DFT results

Task: estimate the r2SCAN result for thallium-doped SiGe (F-43m) with a dopant concentration of 3.7×10²⁰ atoms/cm³ (1.56% of the germanium replaced) (ordered alloy, periodic array of neutral dopants, at the undoped r2SCAN lattice, no spin-orbit coupling) (remark: not checked against measurements).
Answer: shift on doping of the lowest level into which the valence band edge splits -0.442 eV, spectral weight of the lowest level into which the valence band edge splits 15 %, shift on doping of the second-lowest level into which the valence band edge splits 0.132 eV and spectral weight of the second-lowest level into which the valence band edge splits 84 %

Task: estimate the TASK on r²SCAN geometries result for InP (F-43m) with Bi on 6.25% of the P sites (1.2×10²¹ cm⁻³) (periodic array of neutral dopants, at the undoped r2SCAN+rVV10 lattice, no spin-orbit coupling) (remark: not checked against measurements).
Answer: shift on doping of the lowest level into which the valence band edge splits -0.695 eV, spectral weight of the lowest level into which the valence band edge splits 13 %, shift on doping of the second-lowest level into which the valence band edge splits 0.219 eV and spectral weight of the second-lowest level into which the valence band edge splits 85 %

Task: estimate the r2SCAN result for hexagonal SiC (4H, P6₃mc) with 3.0×10²¹ Te atoms/cm³ occupying 6.25% of the C positions (periodic array of neutral dopants, site beside 4 Si (hexagonal), at the undoped r2SCAN lattice, site symmetry 3m, no spin-orbit coupling) (remark: not checked against measurements; another form is close in energy, and other methods may prefer it; the valence band edge is ill-defined).
Answer: shift on doping of the lowest level into which the valence band edge splits -0.433 eV, spectral weight of the lowest level into which the valence band edge splits 57 %, shift on doping of the second-lowest level into which the valence band edge splits 1.086 eV and spectral weight of the second-lowest level into which the valence band edge splits 34 %

Task: estimate the TASK on r²SCAN geometries result for hexagonal SiC (4H, P6₃mc) with 3.0×10²¹ In atoms/cm³ occupying 6.25% of the Si positions (periodic array of neutral dopants, site beside 4 C (hexagonal), at the undoped r2SCAN lattice, site symmetry 3m, no spin-orbit coupling) (remark: not checked against measurements; another form is close in energy, and other methods may prefer it; its carriers are neither clearly free nor bound; the valence band edge is ill-defined).
Answer: shift on doping of the lowest level into which the valence band edge splits (majority spin) -0.321 eV, spectral weight of the lowest level into which the valence band edge splits (majority spin) 48 %, shift on doping of the second-lowest level into which the valence band edge splits (majority spin) 0.411 eV and spectral weight of the second-lowest level into which the valence band edge splits (majority spin) 43 %

Q: What does LAK on r²SCAN geometries give for 4H-SiC (P63mc) with Sb on 2.08% of the C sites (1.0×10²¹ cm⁻³) (periodic array of neutral dopants, site beside 4 Si (hexagonal), at the undoped r2SCAN lattice, site symmetry 3m, no spin-orbit coupling) (remark: not checked against measurements; another form is close in energy, and other methods may prefer it)?
A: The shift on doping of the lowest level into which the valence band edge splits is -0.345 eV, the spectral weight of the lowest level into which the valence band edge splits is 35 %, the shift on doping of the second-lowest level into which the valence band edge splits is 0.289 eV and the spectral weight of the second-lowest level into which the valence band edge splits is 59 %.

Q: What does LAK on r²SCAN geometries give for 3C-SiC:In (F-43m, [In] = 3.0×10²¹ cm⁻³, 6.25% of C sites) (periodic array of neutral dopants, at the undoped r2SCAN lattice, no spin-orbit coupling) (remark: not checked against measurements; the valence band edge is ill-defined)?
A: The shift on doping of the lowest level into which the valence band edge splits is -0.555 eV, the spectral weight of the lowest level into which the valence band edge splits is 68 %, the shift on doping of the second-lowest level into which the valence band edge splits is 2.016 eV and the spectral weight of the second-lowest level into which the valence band edge splits is 23 %.

Task: estimate the TASK on r²SCAN geometries result for GaAs (F-43m) with Cd on 1.56% of the Ga sites (3.4×10²⁰ cm⁻³) (periodic array of neutral dopants, at the undoped r2SCAN lattice, no spin-orbit coupling) (remark: not checked against measurements).
Answer: shift on doping of the lowest level into which the valence band edge splits -0.432 eV, spectral weight of the lowest level into which the valence band edge splits 8 %, shift on doping of the second-lowest level into which the valence band edge splits 0.080 eV and spectral weight of the second-lowest level into which the valence band edge splits 91 %

Task: estimate the r2SCAN result for bismuth-doped InP (F-43m) with a dopant concentration of 3.1×10²⁰ atoms/cm³ (1.56% of the phosphorus replaced) (periodic array of neutral dopants, at the undoped r2SCAN+rVV10 lattice, no spin-orbit coupling) (remark: not checked against measurements).
Answer: shift on doping of the lowest level into which the valence band edge splits -0.302 eV, spectral weight of the lowest level into which the valence band edge splits 13 %, shift on doping of the second-lowest level into which the valence band edge splits 0.077 eV and spectral weight of the second-lowest level into which the valence band edge splits 86 %